DFT results

Calculations on a surface Zn atom (bonded to 3 O, and to C of the adsorbate; 1.1 Å below the adsorbate-free surface's top heavy atom) beside reacted GaMe3 (split into C2H6Ga (on O) and CH3 (on Zn)) on hydroxyl-covered wurtzite-type ZnO(0001) bearing 5.6 bridge-bonded OH groups per square nanometer (adsorbed at a surface density of 0.92 × 10¹⁴ per cm²) with r²SCAN ΔSCF on r²SCAN+rVV10 geometries (remark: its lab check passed, but had no case like this; the slab has an unscreened polarization field; the slab's own field lowers the top's lines by roughly 0.2 eV against the substrate's; its calibration, in a metal, may not carry over; other products may be lower) yield a core-level Zn 2p3/2 binding energy (from the vacuum level of the adsorbate-free surface, calibrated to one measured line) of 1023.78 eV.

With r²SCAN ΔSCF on r²SCAN+rVV10 geometries, we obtain for a surface Zn atom (bonded to 3 O, and to Cl of the adsorbate; 0.6 Å below the adsorbate-free surface's top heavy atom) beside intact adsorbed ZnCl2 on amorphous InGaZnO4 surface at a coverage of 6.9 OH per nm² (adsorbed at a surface density of 0.86 × 10¹⁴ per cm²) (remark: its lab check passed, but had no case like this; one small patch, and a learned potential made the glass; the surface is metastable, as it has a lower form; its calibration, in a metal, may not carry over; a bond of the surface opens) a core-level Zn 2p3/2 binding energy (from the vacuum level of the adsorbate-free surface, calibrated to one measured line) of 1026.53 eV.